Within r2SCANh, BaCuAs [P63/mmc] is found to have an energy of formation of -0.95 eV per atom.
Nb2O5 (niobium pentoxide) [P21] (without spin polarization) was studied in r²SCAN, where its energy of formation equals -2.85 eV per atom. When Nb2O5 (phase not stated) is measured, the formation enthalpy is -1901 kJ/mol (298 K).
Fe3GeTe2 [P63/mmc] was studied in r2SCAN+rVV10, where its energy of formation equals -0.08 eV per atom.
Within r2SCAN+rVV10, Cl6 Ge1 La1 Tl1 [P3] is found to have an energy of formation of -1.87 eV per atom.